compound; symmetry; method; volume per atom [Å3/atom]
triclinic AgInS5Zn3; P1, triclinic; r2SCAN; 21
rhombohedral BiSb3Te6; R3m, rhombohedral; HSE06+D3; 31